{"formula": "(010)-oriented F₇SrTa surface", "sg": "P2₁/m", "case": "terminated by F over F and SrTaF₃, from the bulk band edges", "xc": "DFT-r2SCAN", "electron affinity [eV]": 3.6}
{"formula": "Ba3SnP3", "sg": "P21/c", "case": "(100) surface, ending in half a plane of Ba over P, from the bulk band edges", "xc": "r2SCAN+rVV10", "electron affinity [eV]": 1.1}
{"formula": "Rb2NaMoF6", "sg": "Fm-3m", "case": "(110) surface, ending in 2 F over Rb2NaMoF2, from the bulk band edges", "xc": "DFT-HSE06", "electron affinity [eV]": 1.1}
{"formula": "(100)-oriented AlGaO₄Zn surface", "sg": "Imma", "case": "terminated by a half layer of O over a half layer of Al, a half layer of O and ZnGaO₂, from the bulk band edges", "xc": "DFT-r2SCAN", "electron affinity [eV]": 3.8}